DFT results

| compound | space group | theory | result | experiment |
|---|---|---|---|---|
| Sm8Pd7TlSb16 | No. 119 | r²SCAN | density 8.69 g/cm³; energy above competing phases 69 meV/atom; states at Fermi level 0.51 per eV per atom | - |
| Sc3Cu4Si4 | No. 71 | r²SCAN | density 5.08 g/cm³; energy above competing phases -34 meV/atom; cohesive energy 4.86 eV/atom; states at Fermi level 0.20 per eV per atom | - |
| BaRh2Zn3 | No. 191 | r2SCAN+rVV10 | density 8.04 g/cm³; energy above competing phases 37 meV/atom; cohesive energy 3.53 eV/atom; states at Fermi level 0.25 per eV per atom | - |
| CaAu2 | Imma | r²SCAN | density 10.75 g/cm³; energy above competing phases -26 meV/atom; cohesive energy 3.74 eV/atom; states at Fermi level 0.30 per eV per atom | - |
| MgRuSn2 | No. 63 | r2SCAN+rVV10 | density 7.69 g/cm³; energy above competing phases 12 meV/atom; cohesive energy 4.04 eV/atom; states at Fermi level 0.23 per eV per atom | - |
| Fe2Si3 | No. 164 | PBEsol | density 5.59 g/cm³; energy above competing phases 77 meV/atom; states at Fermi level 0.65 per eV per atom | - |
| Ruddlesden-Popper Sr2TiO4 | I4/mmm | r²SCAN | density 5.01 g/cm³; energy above competing phases -11 meV/atom; cohesive energy 6.14 eV/atom | density = 4.7 g/cm³ |
| Ba8Ca8Mo7TeF56 | No. 1 | r2SCAN+U | density 4.49 g/cm³; energy above competing phases 55 meV/atom | - |
| BaPt3Ga2 | No. 191 | LDA | density 13.09 g/cm³; energy above competing phases -54 meV/atom; states at Fermi level 0.31 per eV per atom | - |
| Cu9Se8 | No. 160 | r2SCAN+rVV10 | density 6.11 g/cm³; energy above competing phases 24 meV/atom; cohesive energy 3.62 eV/atom; states at Fermi level 0.73 per eV per atom | - |
| FeB-type LaSi | - | r²SCAN | density 5.35 g/cm³; cohesive energy 5.10 eV/atom | density = 5.43 g/cm³ (X-ray) |
| HgMoN2 | No. 186 | r2SCAN+rVV10 | density 10.92 g/cm³; energy above competing phases 340 meV/atom; cohesive energy 4.12 eV/atom; states at Fermi level 0.16 per eV per atom | - |
| Zn2SeO5 | No. 15 | r²SCAN | density 5.88 g/cm³; energy above competing phases 113 meV/atom; cohesive energy 3.50 eV/atom | - |
| UV2O6 | No. 2 | r2SCAN+U | density 6.98 g/cm³; energy above competing phases 8 meV/atom | - |
| MgInGaS4 | No. 82 | r²SCAN | density 3.39 g/cm³; energy above competing phases 28 meV/atom; cohesive energy 3.72 eV/atom | - |
| Cd4BeTe5 | I-4 | r2SCAN+rVV10 | density 5.75 g/cm³; energy above competing phases 11 meV/atom; cohesive energy 2.67 eV/atom | - |
| Th2S3-type Ti2O3 | No. 62 | r2SCAN+rVV10 | density 5.34 g/cm³; energy above competing phases -42 meV/atom; cohesive energy 6.92 eV/atom | Ti2O3 (R-3c): cohesive energy = 6.7 eV per atom (heat of atomization of crystalline solid); Ti2O3 (trigonal, R-3c): density = 4.6 g/cm³ |
| Ag3Hg2In3Te8 | No. 81 | r2SCAN+rVV10 | density 6.43 g/cm³; energy above competing phases 3 meV/atom; cohesive energy 2.72 eV/atom | - |
| In31SbN32 | No. 221 | r2SCANh | density 8.51 g/cm³; energy above competing phases 215 meV/atom | - |
| CdIn4Sb4S | Imm2 | r2SCAN+rVV10 | density 5.56 g/cm³; energy above competing phases 34 meV/atom; cohesive energy 2.90 eV/atom | - |
| BiScTe3 | P21/m | r2SCAN+rVV10 | density 6.39 g/cm³; energy above competing phases 27 meV/atom; cohesive energy 3.66 eV/atom | - |
| InSbO3 | No. 148 | r2SCAN+rVV10 | density 5.53 g/cm³; energy above competing phases 280 meV/atom; cohesive energy 4.17 eV/atom | - |
| Ba4In2Te2S5 | P4/mbm | r²SCAN | density 5.01 g/cm³; energy above competing phases -12 meV/atom; cohesive energy 4.25 eV/atom | - |
| LiRh3 | Imm2 | r²SCAN | density 9.90 g/cm³; energy above competing phases -35 meV/atom; cohesive energy 4.60 eV/atom; states at Fermi level 0.80 per eV per atom | - |
| Hf2Co2Zn | P4/mbm | r²SCAN | density 11.42 g/cm³; energy above competing phases 116 meV/atom; cohesive energy 4.96 eV/atom; states at Fermi level 0.56 per eV per atom | - |
| ZrNi4In | No. 216 | r²SCAN | density 9.07 g/cm³; energy above competing phases -14 meV/atom; cohesive energy 4.81 eV/atom; states at Fermi level 0.79 per eV per atom | - |
| Ti7GeO16 | No. 7 | r²SCAN | density 4.55 g/cm³; energy above competing phases 16 meV/atom; cohesive energy 6.54 eV/atom | - |
| SmPt3S4 | Pm-3n | r²SCAN | density 9.63 g/cm³; energy above competing phases 69 meV/atom; states at Fermi level 0.41 per eV per atom | - |
| BaCu2Te2 | No. 62 | r2SCAN+rVV10 | density 6.81 g/cm³; energy above competing phases 16 meV/atom; cohesive energy 3.97 eV/atom | - |
| WAl31Bi16P16 | No. 5 | r2SCANh | density 4.96 g/cm³; energy above competing phases 134 meV/atom | - |
| YBi3S6 | No. 11 | r2SCAN+rVV10 | density 6.02 g/cm³; energy above competing phases 19 meV/atom; cohesive energy 3.97 eV/atom | - |
| SrPd3P2 | No. 12 | r²SCAN | density 7.44 g/cm³; energy above competing phases 32 meV/atom; cohesive energy 4.30 eV/atom; states at Fermi level 0.43 per eV per atom | - |